Calculated properties

We ran a mean-field microkinetic model on r2SCAN+rVV10//rev-vdW-DF2 (worse than guessing on published processes) on thermal ALD of Mo on Mo(110) from MoO2(acac)2, then CH3CH2I, then H2 (doses: 10 Pa for 2 s then 100 Pa for 10 s then 100 Pa for 10 s, with 5 s purges, acac: acetylacetonate) (remark: this model missed its lab check; the model has no sink for the precursor's carbon, so any that stays limits growth; no growth of Mo, with solid C favoured; that may be false, as this functional puts deposition too far uphill; not yet steady) and found that its net Mo growth per cycle (100 °C) is 0.00 atoms/nm².